BeCdZn2S4 (beryllium cadmium zinc sulfide) (Cm) by RS-DDH => calculated maximum gap around the Fermi energy 3.297 eV, calculated E_LUMO − E_HOMO 3.297 eV
WCrB2 (tungsten chromium boride) (I41md), (110) face, t_film = 6.4 Å by MS1 (remark: doubtful: it includes the strain energy of another functional's geometry) => surface energy σ 2.71 J m⁻²
Ta2Co3Sn intermetallic (P63/mmc), (10-10) face, t_film = 12.9 Å by DFT (r2SCAN) => surface energy σ 2.93 J m⁻²
CdCu4HgSn2Te8 (Amm2) by vdW-DF-cx (remark: doubtful: it includes the strain energy of another functional's geometry) => E_f -0.04 eV/atom
HfZrNbS6 (hafnium zirconium niobium sulfide) (P312) by HSEsol => average DOS within approximately ±0.2 eV of the Fermi level 0.389 states/eV per atom
CoPt2Ni intermetallic (R-3m) by MACE-MPA-0 (machine-learned potential) => mean atomic volume 13.7 Å3/atom
M'-O4TaY, point defect Ru_Ta, site fraction 1/4 by r2SCAN+D3(BJ)-ATM (remark: doubtful: it includes the strain energy of another functional's geometry) => substitutional energy 7.92 eV
Cs2AgCuBr6 (I4/mmm), (100) surface, 3.7 Å film by HISS+SOC => calculated energy band gap 1.50 eV